{"compound": "clean Ru(0001) surface", "system": "reaction [CH3O3S]* + Hf(NMe2)4 → NMe2* + [CH3O3S]Hf(NMe2)3* (Hf(NMe2)4 = tetrakis(dimethylamido)hafnium) at a full inhibitor layer of methanesulfonic acid (bound by MeSO3H → CH3SO3* + ½ H2; 5.7 per nm²), lateral cell area 1.57 nm², under 10 Pa of gas", "method": "transition-state theory on r2SCAN+rVV10", "remark": "not checked against measurements; a surface atom is drawn up, over an unknown barrier; from a constrained structure, not a true saddle; includes a rearrangement of the surface; the final products' energy is unknown; with estimated vibrations", "lg(r_net / s⁻¹) per site, competing pathways excluded, T = 150 °C": -62.6, "lg(r_net / s⁻¹) per site, competing pathways excluded, T = 250 °C": -52.0, "lg(r_net / s⁻¹) per site, competing pathways excluded, T = 350 °C": -44.7}
{"compound": "amorphous Si3N4 with 4.3 NH2 and 4.3 NH per nm²", "system": "reaction N-H* + Hf(MeCp)2Me(OMe) → N-Hf(MeCp)2(OMe)* + CH4 (Hf(MeCp)2Me(OMe) = methoxo(methyl)bis(methylcyclopentadienyl)hafnium), 1.16 nm² cell, gas at 10 Pa", "method": "transition-state theory on ωB97M-V//r2SCAN+rVV10", "remark": "r2SCAN+rVV10 missed its lab check on sticking probabilities; its edge-sharing tetrahedra may be unusually reactive; one patch of a glass that a learned potential made; the slab has a lower form; with estimated vibrations", "lg(r_net / s⁻¹) per site, competing pathways excluded, T = 150 °C": -4.3, "lg(r_net / s⁻¹) per site, competing pathways excluded, T = 250 °C": -4.3, "lg(r_net / s⁻¹) per site, competing pathways excluded, T = 350 °C": -4.4, "lg(r_net / s⁻¹) per site, competing pathways excluded, T = 450 °C": -4.4}
{"compound": "clean Cu(111) surface", "system": "reaction Hf(NO3)4 → HfN4O12* (with its ring open) at a full inhibitor layer of butanethiol (bound by BuSH → C4H9S* + ½ H2; 6.1 per nm²), less one molecule per cell,, lateral cell area 1.48 nm², under 10 Pa of gas", "method": "transition-state theory on optB88-vdW//r2SCAN+rVV10", "remark": "not checked against measurements; from a constrained structure, not a true saddle; the adsorbed precursor is ionized, so this holds only at about one per cell; the inhibitors move aside, over an unknown barrier; the top may be a constrained point on the way into the layer; with estimated vibrations", "lg(r_net / s⁻¹) per site, competing pathways excluded, T = 150 °C": -13.8, "lg(r_net / s⁻¹) per site, competing pathways excluded, T = 250 °C": -11.1, "lg(r_net / s⁻¹) per site, competing pathways excluded, T = 350 °C": -9.4}
{"compound": "amorphous SiO2 with 4.1 OH per nm²", "system": "reaction O-[C8H11O2Si]* + Hf(NMe2)4 → O-Hf(NMe2)3* + [C8H11O2Si]NMe2 (Hf(NMe2)4 = tetrakis(dimethylamido)hafnium) at a full inhibitor layer of trimethoxy(phenyl)silane (bound by SiPh(OMe)3 + H* → SiC8H11O2* + CH4O; 2.1 per nm²), less one molecule per cell,, 1.45 nm² cell, gas at 10 Pa", "method": "transition-state theory on rev-vdW-DF2//r2SCAN+rVV10", "remark": "not checked against measurements; from a constrained structure, not a true saddle; one patch of a glass that a learned potential made; the reference layer relaxed to a lower form; the slab has a lower form; with estimated vibrations", "lg(r_net / s⁻¹) per site, competing pathways excluded, T = 150 °C": -8.2, "lg(r_net / s⁻¹) per site, competing pathways excluded, T = 250 °C": -7.5, "lg(r_net / s⁻¹) per site, competing pathways excluded, T = 350 °C": -7.0}
{"compound": "clean Co(0001) surface", "system": "reaction Hf(NMe2)4 → Hf(NMe2)3* + NMe2* (Hf(NMe2)4 = tetrakis(dimethylamido)hafnium) at a full inhibitor layer of 3-hexyne (bound by hexyne → C6H9* + ½ H2; 3.4 per nm²), lateral cell area 1.47 nm², under 10 Pa of gas", "method": "transition-state theory on optB88-vdW//r2SCAN+rVV10", "remark": "not checked against measurements; from a constrained structure, not a true saddle; the final products' energy is unknown; with estimated vibrations", "lg(r_net / s⁻¹) per site, competing pathways excluded, T = 150 °C": -38.4, "lg(r_net / s⁻¹) per site, competing pathways excluded, T = 250 °C": -32.1, "lg(r_net / s⁻¹) per site, competing pathways excluded, T = 350 °C": -27.8}
{"compound": "a-Al₂O₃ with an OH site density of 7.2 sites/nm²", "system": "reaction O-H* + Mo(PhEt)2 → O-Mo(PhEt)(PhEt·H)* (Mo(PhEt)2 = bis(ethylbenzene)molybdenum) at a full inhibitor layer of butylphosphonic acid (bound by BuPO3H2 + OH* → PC4H10O3* + H2O; 5.4 per nm²), less one molecule per cell,, lateral cell area 1.11 nm², under 10 Pa of gas", "method": "transition-state theory on optB88-vdW//r2SCAN+rVV10", "remark": "not checked against measurements; crowded by its periodic images; from a constrained structure, not a true saddle; one patch of a glass that a learned potential made; the final products' energy is unknown; the reference layer relaxed to a lower form; the slab has a lower form; with estimated vibrations", "lg(r_net / s⁻¹) per site, competing pathways excluded, T = 150 °C": -92.2, "lg(r_net / s⁻¹) per site, competing pathways excluded, T = 250 °C": -74.9, "lg(r_net / s⁻¹) per site, competing pathways excluded, T = 350 °C": -63.2}
{"compound": "clean Mo(110) surface", "system": "reaction C6H17N2Si* + H2 → SiMe2(NMe2)2 + H* at a full inhibitor layer of bis(dimethylamino)dimethylsilane (bound by SiMe2(NMe2)2 → SiC6H17N2* + ½ H2; 2.0 per nm²), lateral cell area 1.54 nm², under 10 Pa of gas", "method": "transition-state theory on rev-vdW-DF2//r2SCAN+rVV10", "remark": "r2SCAN+rVV10 missed its lab check on layers' densities and losses; a barrierless path may exist; a higher saddle may lie on the way; the loss may only thin the layer", "lg(r_net / s⁻¹) per site, competing pathways excluded, T = 150 °C": 0.4, "lg(r_net / s⁻¹) per site, competing pathways excluded, T = 250 °C": 2.4, "lg(r_net / s⁻¹) per site, competing pathways excluded, T = 350 °C": 2.5, "lg(r_net / s⁻¹) per site, competing pathways excluded, T = 450 °C": 2.5}
{"compound": "(3 NH₂ + 1 NH₃) per 4 top Al atoms on AlN(0001)", "system": "reaction N-H* + Ru(EtCp)(dmpd) → N-Ru(dmpd)* + EtCpH (Ru(EtCp)(dmpd) = (2,4-dimethylpentadienyl)(ethylcyclopentadienyl)ruthenium), lateral cell area 1.00 nm², under 10 Pa of gas", "method": "transition-state theory on optB88-vdW//r2SCAN+rVV10", "remark": "r2SCAN+rVV10 missed its lab check on sticking probabilities; an upper limit; crowded by its periodic images; the polar slab has an unscreened field; with estimated vibrations", "lg(r_net / s⁻¹) per site, competing pathways excluded, T = 150 °C": -27.7, "lg(r_net / s⁻¹) per site, competing pathways excluded, T = 250 °C": -22.7, "lg(r_net / s⁻¹) per site, competing pathways excluded, T = 350 °C": -19.2, "lg(r_net / s⁻¹) per site, competing pathways excluded, T = 450 °C": -16.7}
{"compound": "a-Si₂N₂O (NH₂: 1.7 nm⁻², OH: 3.4 nm⁻², NH: 3.4 nm⁻²)", "system": "reaction Ge2H6 → Ge2H5* + H* (with the H going to the surface's N or O, opening one of the surface's Si-N bonds), lateral cell area 1.18 nm², under 10 Pa of gas", "method": "transition-state theory on r2SCAN+rVV10", "remark": "this method missed its lab check on sticking probabilities; an unconfirmed saddle; its edge-sharing tetrahedra may be unusually reactive; one patch of a glass that a learned potential made; the product can fall back, so it assumes a further step that takes 1 s; the saddle may be that of another motion; the slab has a lower form; with estimated vibrations", "lg(r_net / s⁻¹) per site, competing pathways excluded, T = 150 °C": -15.4, "lg(r_net / s⁻¹) per site, competing pathways excluded, T = 250 °C": -14.2, "lg(r_net / s⁻¹) per site, competing pathways excluded, T = 350 °C": -14.0, "lg(r_net / s⁻¹) per site, competing pathways excluded, T = 450 °C": -13.8}
{"compound": "clean silicon (100) surface with p(2×2) ordering of buckled dimers", "system": "reaction BCl3 → BCl2* + Cl*, lateral cell area 1.18 nm², under 10 Pa of gas", "method": "transition-state theory on optB88-vdW//r2SCAN+rVV10", "remark": "r2SCAN+rVV10 missed its lab check on sticking probabilities; no saddle was found; the product can fall back, so it assumes a further step that takes 1 s", "lg(r_net / s⁻¹) per site, competing pathways excluded, T = 150 °C": 4.4, "lg(r_net / s⁻¹) per site, competing pathways excluded, T = 250 °C": 4.3, "lg(r_net / s⁻¹) per site, competing pathways excluded, T = 350 °C": 4.3, "lg(r_net / s⁻¹) per site, competing pathways excluded, T = 450 °C": 3.4}
{"compound": "clean W(110) surface", "system": "reaction HfCp(NMe2)3 → C11H22HfN3* + H* (by C-H scission; HfCp(NMe2)3 = (cyclopentadienyl)tris(dimethylamido)hafnium) at a full inhibitor layer of iodoethane (bound by EtI → C2H4* + I* + ½ H2; 2.7 per nm²), less one molecule per cell,, lateral cell area 1.48 nm², under 10 Pa of gas", "method": "transition-state theory on rev-vdW-DF2//r2SCAN+rVV10", "remark": "not checked against measurements; an unconfirmed saddle; assumes that the H is carried off; the inhibitors move aside, over an unknown barrier; the reference layer relaxed to a lower form; with estimated vibrations", "lg(r_net / s⁻¹) per site, competing pathways excluded, T = 150 °C": -0.9, "lg(r_net / s⁻¹) per site, competing pathways excluded, T = 250 °C": -2.1, "lg(r_net / s⁻¹) per site, competing pathways excluded, T = 350 °C": -2.8}
{"compound": "a-HfO₂ with an OH site density of 6.7 sites/nm²", "system": "reaction O-H* + HfCp(NMe2)3 → O-Hf(C5H5)(NMe2)2* + HNMe2 (HfCp(NMe2)3 = (cyclopentadienyl)tris(dimethylamido)hafnium) at a full inhibitor layer of hexafluoroacetylacetone (enol) (bound by Hhfac + OH* → C5HO2F6* + H2O; 2.5 per nm²), less one molecule per cell,, lateral cell area 1.19 nm², under 10 Pa of gas", "method": "transition-state theory on r2SCAN+rVV10", "remark": "not checked against measurements; from a constrained structure, not a true saddle; one patch of a glass that a learned potential made; the reference layer relaxed to a lower form; with estimated vibrations", "lg(r_net / s⁻¹) per site, competing pathways excluded, T = 150 °C": -5.3, "lg(r_net / s⁻¹) per site, competing pathways excluded, T = 250 °C": -5.7, "lg(r_net / s⁻¹) per site, competing pathways excluded, T = 350 °C": -5.9}
{"compound": "bare C54-TiSi2(001)", "system": "reaction MoO2Cl2 → MoO2Cl* + Cl* at a full inhibitor layer of butanal (bound by butanal → C4H7O* + H*; 3.8 per nm²), less one molecule per cell,, 1.57 nm² cell, gas at 10 Pa", "method": "transition-state theory on optB88-vdW//r2SCAN+rVV10", "remark": "not checked against measurements; an unconfirmed saddle; other bonds change too; the inhibitors move aside, over an unknown barrier; the product can fall back, so it assumes a further step that takes 1 s; the slab has a lower form; with estimated vibrations", "lg(r_net / s⁻¹) per site, competing pathways excluded, T = 250 °C": 4.2, "lg(r_net / s⁻¹) per site, competing pathways excluded, T = 400 °C": 4.0, "lg(r_net / s⁻¹) per site, competing pathways excluded, T = 550 °C": 3.5}
{"compound": "W native oxide, modeled as a-WO₃ with 4.1 OH/nm²", "system": "reaction O-H* + MoO2Cl2 → O-MoO2Cl* + HCl, lateral cell area 1.46 nm², under 10 Pa of gas", "method": "transition-state theory on ωB97M-V//r2SCAN+rVV10", "remark": "r2SCAN+rVV10 missed its lab check on sticking probabilities; a lower path may exist; one patch of a glass that a learned potential made; other bonds change too", "lg(r_net / s⁻¹) per site, competing pathways excluded, T = 150 °C": 1.7, "lg(r_net / s⁻¹) per site, competing pathways excluded, T = 250 °C": 1.2, "lg(r_net / s⁻¹) per site, competing pathways excluded, T = 350 °C": 0.8, "lg(r_net / s⁻¹) per site, competing pathways excluded, T = 450 °C": 0.6}
{"compound": "Ge(100)-(2×1) with two H per dimer, one on each dimer atom", "system": "reaction Ge-H* + BuSH → Ge-SBu* + H2 (BuSH = butanethiol), lateral cell area 1.28 nm², under 10 Pa of gas", "method": "transition-state theory on optB88-vdW//r2SCAN+rVV10", "remark": "r2SCAN+rVV10 missed its lab check on sticking probabilities", "lg(r_net / s⁻¹) per site, competing pathways excluded, T = 150 °C": -12.5, "lg(r_net / s⁻¹) per site, competing pathways excluded, T = 250 °C": -10.1, "lg(r_net / s⁻¹) per site, competing pathways excluded, T = 350 °C": -8.5, "lg(r_net / s⁻¹) per site, competing pathways excluded, T = 450 °C": -7.4}
{"compound": "bare TiN(100)", "system": "reaction RuCp2 → C10H9Ru* + H* (by C-H scission, with the H going to the surface's N; RuCp2 = bis(cyclopentadienyl)ruthenium) at a full inhibitor layer of pyridine (bound by pyridine → C5H4N* + ½ H2; 4.5 per nm²), 1.78 nm² cell, gas at 10 Pa", "method": "transition-state theory on rev-vdW-DF2//r2SCAN+rVV10", "remark": "not checked against measurements; from a constrained structure, not a true saddle; the final products' energy is unknown; with estimated vibrations", "lg(r_net / s⁻¹) per site, competing pathways excluded, T = 150 °C": -42.4, "lg(r_net / s⁻¹) per site, competing pathways excluded, T = 250 °C": -34.2, "lg(r_net / s⁻¹) per site, competing pathways excluded, T = 350 °C": -28.7}
{"compound": "hydroxylated monoclinic ZrO2(-111), with 4.5 bridging OH per nm²", "system": "reaction O-H* + HfCl4 → O-HfCl3* + HCl at a full inhibitor layer of butanal (bound by butanal + H* → C4H9O*; 3.0 per nm²), less one molecule per cell,, 1.33 nm² cell, gas at 10 Pa", "method": "transition-state theory on HSE06-D3(BJ)//r2SCAN+rVV10", "remark": "not checked against measurements; from a constrained structure, not a true saddle; the true top may be higher; with estimated vibrations", "lg(r_net / s⁻¹) per site, competing pathways excluded, T = 150 °C": 0.6, "lg(r_net / s⁻¹) per site, competing pathways excluded, T = 250 °C": 3.4, "lg(r_net / s⁻¹) per site, competing pathways excluded, T = 350 °C": 4.1}
{"compound": "a-Ta₂O₅ with an OH site density of 4.7 sites/nm²", "system": "reaction O-H* + Ru(tmm)(CO)3 → O-Ru(CO)3(tmm·H)* (Ru(tmm)(CO)3 = tricarbonyl(trimethylenemethane)ruthenium) at a full inhibitor layer of bis(dimethylamino)dimethylsilane (bound by SiMe2(NMe2)2 + H* → SiC4H12N* + C2H7N; 3.1 per nm²), lateral cell area 1.27 nm², under 10 Pa of gas", "method": "transition-state theory on rev-vdW-DF2//r2SCAN+rVV10", "remark": "not checked against measurements; an upper limit; from a constrained structure, not a true saddle; one patch of a glass that a learned potential made; the final products' energy is unknown; the slab has a lower form; the true top may be higher; with estimated vibrations", "lg(r_net / s⁻¹) per site, competing pathways excluded, T = 150 °C": -28.8, "lg(r_net / s⁻¹) per site, competing pathways excluded, T = 250 °C": -23.4, "lg(r_net / s⁻¹) per site, competing pathways excluded, T = 350 °C": -19.7}
{"compound": "unpassivated (010)-oriented NiSi (Pnma axes, with b the smallest lattice constant)", "system": "reaction Ru(tmm)(CO)3 → Ru(tmm)(CO)2* + CO* (Ru(tmm)(CO)3 = tricarbonyl(trimethylenemethane)ruthenium) at a full inhibitor layer of (dimethylamino)trimethylsilane (bound by SiMe3(NMe2) → SiC5H14N* + ½ H2; 0.9 per nm²), lateral cell area 1.13 nm², under 10 Pa of gas", "method": "transition-state theory on rev-vdW-DF2//r2SCAN+rVV10", "remark": "not checked against measurements; the product can fall back, so it assumes a further step that takes 1 s; the slab has a lower form; with estimated vibrations", "lg(r_net / s⁻¹) per site, competing pathways excluded, T = 150 °C": 3.4, "lg(r_net / s⁻¹) per site, competing pathways excluded, T = 250 °C": -0.1, "lg(r_net / s⁻¹) per site, competing pathways excluded, T = 350 °C": -2.6}